amorphous ZrSiO4, one Ne atom, at one cell's bottleneck, in a ring of 2 Zr, 3 Si and 5 O atoms, centred 1.86 Å from the nearest atom of the undisturbed glass, closest contact Ne to O 2.29 Å by r2SCAN+rVV10 (remark: a learned potential made the glass) -> hopping distance for the barrier crossing 4.6 Å, maximum net displacement of a glass atom in the jump over the barrier 0.1 Å, activation energy for that single hop out of the shallower well (coarser computational settings) 1.24 eV, barrier height of that single hop above the lower of its two minima, at coarser numerical settings 1.28 eV
amorphous AlN network, one Ar atom, at one cell's bottleneck, in a ring of 6 Al and 6 N atoms, centred 1.68 Å from the nearest atom of the undisturbed glass, closest contact Ar to N 2.36 Å by r2SCAN+rVV10 (remark: a learned potential made the glass; bonds of the glass change; a lower path may be missing) -> hopping distance for the barrier crossing 2.0 Å, maximum net displacement of a glass atom in the jump over the barrier 1.2 Å, activation energy for that single hop out of the shallower well (coarser computational settings) 1.10 eV, barrier height of that single hop above the lower of its two minima, at coarser numerical settings 1.18 eV
amorphous TiSi<sub>2</sub>O<sub>6</sub> network, one CO molecule, at one cell's bottleneck, in a ring of 1 Ti, 7 Si and 8 O atoms, centred 1.7 Å from the nearest atom of the undisturbed glass, closest contact O to O 2.58 Å by r2SCAN+rVV10 (remark: a learned potential made the glass) -> hopping distance for the barrier crossing 6.6 Å, maximum net displacement of a glass atom in the jump over the barrier 0.8 Å, activation energy for that single hop out of the shallower well (coarser computational settings) 0.95 eV, barrier height of that single hop above the lower of its two minima, at coarser numerical settings 1.16 eV
amorphous GeS2, one CO molecule, at one cell's bottleneck, centred 2.46 Å from the nearest atom of the undisturbed glass, closest contact O to S 3.00 Å by r2SCAN+rVV10 (remark: a learned potential made the glass) -> hopping distance for the barrier crossing 6.3 Å, maximum net displacement of a glass atom in the jump over the barrier 0.5 Å, activation energy for that single hop out of the shallower well (coarser computational settings) 0.42 eV, barrier height of that single hop above the lower of its two minima, at coarser numerical settings 0.52 eV
amorphous Y<sub>2</sub>Si<sub>2</sub>O<sub>7</sub> network, one He atom, at one cell's bottleneck, in a ring of 3 Y, 1 Si and 4 O atoms, centred 1.77 Å from the nearest atom of the undisturbed glass, closest contact He to O 2.12 Å by r2SCAN+rVV10 (remark: a learned potential made the glass; bonds of the glass change) -> hopping distance for the barrier crossing 4.5 Å, maximum net displacement of a glass atom in the jump over the barrier 0.2 Å, activation energy for that single hop out of the shallower well (coarser computational settings) 0.63 eV, barrier height of that single hop above the lower of its two minima, at coarser numerical settings 0.82 eV
amorphous Si<sub>44</sub>O<sub>66</sub> (SiOₓ, x = 1.5), one Ar atom, at one cell's bottleneck, in a ring of 8 Si and 7 O atoms, centred 2.11 Å from the nearest atom of the undisturbed glass, closest contact Ar to O 2.58 Å by r2SCAN+rVV10 (remark: the glass is a bond-switching model) -> hopping distance for the barrier crossing 4.4 Å, maximum net displacement of a glass atom in the jump over the barrier 0.2 Å, activation energy for that single hop out of the shallower well (coarser computational settings) 0.88 eV, barrier height of that single hop above the lower of its two minima, at coarser numerical settings 1.02 eV
amorphous LaAlO3, one Ne atom, at one cell's bottleneck, in a ring of 2 Al, 2 La and 4 O atoms, centred 1.82 Å from the nearest atom of the undisturbed glass, closest contact Ne to O 2.22 Å by r2SCAN+rVV10 (remark: a learned potential made the glass) -> hopping distance for the barrier crossing 6.7 Å, maximum net displacement of a glass atom in the jump over the barrier 0.3 Å, activation energy for that single hop out of the shallower well (coarser computational settings) 1.25 eV, barrier height of that single hop above the lower of its two minima, at coarser numerical settings 1.53 eV
amorphous Zr<sub>2</sub>Al<sub>2</sub>O<sub>7</sub> network, one Kr atom, at one cell's bottleneck, in a ring of 2 Al, 3 Zr and 5 O atoms, centred 1.44 Å from the nearest atom of the undisturbed glass, closest contact Kr to O 2.47 Å by r2SCAN+rVV10 (remark: a learned potential made the glass; bonds of the glass change; a lower path may be missing) -> hopping distance for the barrier crossing 2.7 Å, maximum net displacement of a glass atom in the jump over the barrier 2.2 Å, activation energy for that single hop out of the shallower well (coarser computational settings) 1.43 eV, barrier height of that single hop above the lower of its two minima, at coarser numerical settings 2.11 eV
amorphous GeO2, one H2O molecule, at one cell's bottleneck, centred 2.43 Å from the nearest atom of the undisturbed glass, closest contact H to O 1.84 Å by r2SCAN+rVV10 (remark: a learned potential made the glass; the gas only turns or shifts at the saddle; a lower path may be missing) -> hopping distance for the barrier crossing 0.0 Å, maximum net displacement of a glass atom in the jump over the barrier 0.1 Å, activation energy for that single hop out of the shallower well (coarser computational settings) 0.50 eV, barrier height of that single hop above the lower of its two minima, at coarser numerical settings 0.50 eV
amorphous GeSe network, one Ar atom, at one cell's bottleneck, in a ring of 10 Ge and 6 Se atoms, centred 2.32 Å from the nearest atom of the undisturbed glass, closest contact Ar to Se 2.97 Å by r2SCAN+rVV10 (remark: a learned potential made the glass; the top is approximate, as no saddle converged) -> hopping distance for the barrier crossing 9.4 Å, maximum net displacement of a glass atom in the jump over the barrier 0.5 Å, activation energy for that single hop out of the shallower well (coarser computational settings) 0.79 eV, barrier height of that single hop above the lower of its two minima, at coarser numerical settings 1.26 eV
amorphous InGaZnO<sub>4</sub> network, one N2 molecule, at the migration bottleneck of one glass model, centred 0.66 Å from the nearest atom before gas insertion, tightest contact 2.24 Å from guest N to host Zn by r2SCAN+rVV10 (remark: a learned potential made the glass; bonds of the glass change; one of the path's saddles is unconfirmed, so the barrier may be too low; a lower path may be missing) -> hopping distance for the barrier crossing 0.8 Å, maximum net displacement of a glass atom in the jump over the barrier 2.4 Å, activation energy for that single hop out of the shallower well (coarser computational settings) 0.66 eV, barrier height of that single hop above the lower of its two minima, at coarser numerical settings 1.27 eV
carbon-doped oxide (SiCOH) with one CH3 per Si (amorphous Si<sub>22</sub>C<sub>22</sub>O<sub>33</sub>H<sub>66</sub> model), one Kr atom, at the migration bottleneck of one glass model, centred 1.96 Å from the nearest atom before gas insertion, tightest contact 2.66 Å from guest Kr to host H by r2SCAN+rVV10 (remark: the glass is a bond-switching model) -> hopping distance for the barrier crossing 6.1 Å, maximum net displacement of a glass atom in the jump over the barrier 1.9 Å, activation energy for that single hop out of the shallower well (coarser computational settings) 0.52 eV, barrier height of that single hop above the lower of its two minima, at coarser numerical settings 0.87 eV